When a CoNb2O6(010) slab in Pbcn, #60 (top layer 6 O, then Co, from the bulk band edges) is calculated with HSE06, the E_vac − E_CBM is 4.32 eV. We ran r2SCAN with HSE06 band edges on F vacancy in AlF3 in Cmcm (site 8g at 0.22 0.73 0.25) and found that its number of unpaired electrons in the +1 charge state is 0.00, its number of unpaired electrons in the 0 charge state is 1 and its number of unpaired electrons in the -1 charge state is 0.00. We ran r2SCAN+rVV10 with HSE06 band edges on SiSe2 in I-42d, #122 (remark: only lower bounds) and found that its p-type doping limit above the VBM is -0.44 eV and its n-type Fermi-level limit below the conduction band edge is 0.05 eV. When BaSr3Ir in Cmc21, #36 is calculated with r2SCAN+rVV10, the d_NN(Ba–Ir) is 2.79 Å and the d_NN(Sr–Ir) is 2.95 Å. We ran r2SCAN on O substituting for N in β-Si3N4 (remark: the host may rearrange around O_N(-3); some electrons of O_N(-3) may be the host's own) and found that its metastable (2-/3-) defect level above the top of the valence band is 3.74 eV. When P on N's site in Y2(CN2)3 in R-3c is calculated with HSE06 (remark: further charges may be stable), the (2-/4-) defect level above the top of the valence band is 5.14 eV and the (2-/4-) defect level below the bottom of the conduction band is 0.08 eV. We ran r2SCAN+rVV10 with HSE06 band edges on Ba substituting for K in K3Au3Sb2 in R-3m, #166 (6c position, (x, y, z) = (0, 0, 0.42), growth chemical potentials minimizing the defect's E_form) (remark: further charges may be stable) and found that its formation energy E_f of the defect with charge +1 for a Fermi level at the top of the valence band is -0.24 eV and its formation energy E_f of the defect with charge 0 for a Fermi level at the top of the valence band is 1.14 eV. We ran HSE06 on F substituting for Se in In2Se3 in Cc, #9 (Wyckoff site 4a, x = 0.12, y = 0.42, z = 0.35) (remark: further charges may be stable) and found that its (+/-) defect level above the top of the valence band is 1.44 eV and its (+/-) defect level below the bottom of the conduction band is 0.05 eV. We ran r2SCAN on a Ba4AgZn3(010) slab in Pmm2, #25 (top layer Ba2Zn2, then Ba2AgZn) and found that its work function is 2.32 eV. When In substituting for Cd in Cd2Sn2SbP3 in C2, #5 (growth conditions giving the lowest defect formation energy) is calculated with r2SCAN+rVV10 with HSE06 band edges, the energy of defect formation with the Fermi level at the gap centre is 0.08 eV. We ran r2SCAN+rVV10 on a Ba4InO(010) slab in Cmcm, #63 (top layer 2 Ba, then In) and found that its work function is 2.30 eV. We ran r2SCAN on Ca on Zr's site next to Ti on Zr's site in monoclinic ZrO2 in P21/c (remark: the host may rearrange around Ca_Zr–Ti_Zr(0)) and found that its metastable acceptor ionization energy (0/-) is 0.78 eV. When Y on Hf's site next to Y on Hf's site in HfZrO4 in Pc (an ordered alloy) is calculated with PBE0 (remark: the host may rearrange around Y_Hf–Y_Hf(+2); the host may rearrange around Y_Hf–Y_Hf(+1)), the (2+/+) defect level above the top of the valence band is 0.86 eV. We ran r2SCAN on a CaGa2As2O7(10-14) slab in R32, #155 (top layer O, then Ga, O and O) and found that its Δz of surface O (positive away from the slab center) is -0.12 Å. When Cr substituting for Sn in Ca2TiSnSi2O10 in P-1, #2 (growth conditions giving the lowest defect formation energy) is calculated with r2SCAN with HSE06 band edges, the formation energy E_f of the defect with charge +2 for a Fermi level at the top of the valence band is -2.25 eV, the formation energy E_f of the defect with charge +1 for a Fermi level at the top of the valence band is -1.48 eV, the formation energy E_f of the defect with charge 0 for a Fermi level at the top of the valence band is 0.47 eV and the formation energy E_f of the defect with charge -1 for a Fermi level at the top of the valence band is 3.10 eV. We ran r2SCAN with HSE06 band edges on Sr substituting for Ag in Ag2InAlO4 in P-3m1, #164 (in equilibrium with the competing phases the host would decompose into) and found that its energy of defect formation with the Fermi level at the gap centre is 2.20 eV. We ran r2SCAN on the (110) facet of Ba2YCu4O8 (Y124) (top layer CuO, then O) and found that its work function is 4.64 eV. When a neutral Ga vacancy in CaPtGa2 in Cmcm (Ga-rich) is calculated with r2SCAN, the defect formation enthalpy ΔH_f is 1.59 eV. When Sm substituting for Cu in Cu2BeSnS4 in I-42m, #121 (growth conditions giving the lowest defect formation energy) is calculated with r2SCAN with HSE06 band edges (remark: further charges may be stable), the formation energy E_f of the defect with charge +2 for a Fermi level at the top of the valence band is 1.78 eV and the formation energy E_f of the defect with charge 0 for a Fermi level at the top of the valence band is 3.12 eV. We ran r2SCAN+rVV10 with HSE06 band edges on F substituting for S in Nb2PS10 in P21212, #18 (crystallographic site 4c, frac. coords. [0.19, 0.72, 0.07]) (remark: further charges may be stable) and found that its zero-phonon line energy E_ZPL for capture of an electron by the defect with charge +1 is 1.59 eV, its E_rel (e⁻ capture at q = +1) is 0.49 eV, its average phonon energy ⟨ħω⟩ for electron trapping at a defect of charge +1 is 22 meV, its lower limit of the Huang-Rhys parameter for electron capture at q = +1 is 22.2, its classical nonradiative multiphonon (NMP) barrier for electron capture in charge state +1 is 0.63 eV and its luminescence band maximum for radiative capture of an electron by the defect with charge +1 is 1.10 eV. We ran r2SCAN+rVV10 with HSE06 band edges on a H interstitial defect in La3SbS6 in Cmc21, #36 (remark: further charges may be stable) and found that its (+/-) defect level above the top of the valence band is 0.72 eV and its (+/-) defect level below the bottom of the conduction band is 1.26 eV. We ran r2SCAN on a PdS2O7(12-1) slab in P21/c, #14 (top layer half a layer of O, then 2 O, half a layer of O and SO2, from the bulk band edges) and found that its IP is 7.98 eV. When the (001) surface of AgRh(SO4)2 in C2/m (ending in half a plane of Ag over O) is calculated with r2SCAN, the Δz of surface Ag (positive away from the slab center) is -0.28 Å. When Li substituting for Be in orthorhombic BeSiN2 is calculated with r2SCAN with HSE06 band edges (remark: further charges may be stable), the acceptor ionization energy (0/-) is 1.26 eV and the (0/-) defect level below the bottom of the conduction band is 5.24 eV. When TaNiSe5 in Cmcm, #63 is calculated with r2SCAN+rVV10, the basal spacing of the crystal is 6.32 Å and the closest atomic contact between neighboring layers is 3.75 Å. When the F–Si complex (F_{O}–Si_{Sc}) in cubic Sc2O3 is calculated with r2SCAN, the (2+/0) defect level above the top of the valence band is 3.93 eV and the (0/2-) defect level above the top of the valence band is 4.46 eV. We ran DD-RSH-CAM on N on O's site in Sr2ZnMoO6 in I4/m (site 4e at 0 0 0.26) and found that its (3+/2+) defect level above the top of the valence band is 2.10 eV and its (3+/2+) defect level below the bottom of the conduction band is 2.60 eV. When Zr substituting for Y in YBiO3 in Pnma, #62 (growth conditions giving the lowest defect formation energy) is calculated with r2SCAN with HSE06 band edges, the energy of defect formation with the Fermi level at the gap centre is 0.86 eV. We ran r2SCAN with HSE06 band edges on interstitial H in CaHfS3 in Pnma (in the growth that favours it most) and found that its energy of defect formation with the Fermi level at the gap centre is 0.96 eV. We ran r2SCAN on the (110) surface of Sr6TaO8 in Fm-3m (ending in half a plane of Sr over 2 O) and found that its isotropic part of the surface stress tensor (positive for tension) is 0.9 N/m. When La on Hf's site next to Sr on Hf's site in monoclinic HfO2 in P21/c is calculated with r2SCAN, the ΔE relative to the closest pair (lowest found, q = -3, d = 4.54 Å) is -0.05 eV. We ran r2SCAN on the (01-12) surface of Co3Sn2S2 in R-3m (ending in S over 2 Co) and found that its work function is 5.16 eV.